Simulation summary

r²SCAN gives tetragonal AgZn6Al (space group P4/mmm, tetragonal) a bulk modulus of 92 GPa.

r2SCAN+rVV10 gives monoclinic (H3O)Br·H2O (space group P21/c, monoclinic) a bulk modulus of 17 GPa.

r²SCAN predicts that monoclinic Y2IrAl (space group P21/m, monoclinic) has a bulk modulus of 78 GPa.

r²SCAN gives trigonal Ba3ZnGe2O8 (space group P-3m1, trigonal) a bulk modulus of 97 GPa.

r²SCAN gives monoclinic Au4InSb (space group Cm, monoclinic) a bulk modulus of 87 GPa.

r²SCAN gives tetragonal ZrAl2Si (space group I4/mmm, tetragonal) a bulk modulus of 118 GPa.

r2SCAN+rVV10 predicts that orthorhombic HfGeTe4 (space group Cmc21, orthorhombic) has a bulk modulus of 29 GPa.

r2SCAN+U gives monoclinic SrFeF5 (space group C2/c, monoclinic) a bulk modulus of 68 GPa.

r²SCAN predicts that YbCu2Ge2 (space group I4/mmm) has a bulk modulus of 97 GPa.

r2SCAN+U predicts that brackebuschite (Pb2MnV2O8(OH)) has a bulk modulus of 70 GPa.

r²SCAN gives orthorhombic CoNi3 (space group Pmmn, orthorhombic) a bulk modulus of 222 GPa.

r²SCAN predicts that orthorhombic V12MoGe3 (space group Pmmm, orthorhombic) has a bulk modulus of 199 GPa.

r²SCAN gives tetragonal Ba5AgAu4 (space group P4/mmm, tetragonal) a bulk modulus of 34 GPa.

r²SCAN gives tetragonal MgNi2RuC (space group P4/mmm, tetragonal) a bulk modulus of 206 GPa.

r²SCAN gives tetragonal Cs3PtH5 (space group P4/mbm, tetragonal) a bulk modulus of 14 GPa.

r²SCAN predicts that tetragonal La2YGa2 (space group P4/mbm, tetragonal) has a bulk modulus of 53 GPa.

r²SCAN gives orthorhombic Sc6Co5Cu (space group Immm, orthorhombic) a bulk modulus of 96 GPa.

r2SCAN+rVV10 gives La6As3P2Se (space group C2/m) a bulk modulus of 75 GPa.

r²SCAN gives orthorhombic Sc3Zn2Al (space group Cmmm, orthorhombic) a bulk modulus of 81 GPa.

r²SCAN gives cubic TiMn4Sn (space group F-43m, cubic) a bulk modulus of 57 GPa.

r2SCAN+rVV10 gives rhombohedral BaScTe2 (space group R-3m, rhombohedral) a bulk modulus of 48 GPa.

r²SCAN gives tetragonal Sc3SiN (space group P4/mbm, tetragonal) a bulk modulus of 123 GPa.

r²SCAN gives tetragonal MgNb2Ni9 (space group P4/mmm, tetragonal) a bulk modulus of 197 GPa.

r²SCAN predicts that cubic GdHO (space group F-43m, cubic) has a bulk modulus of 128 GPa.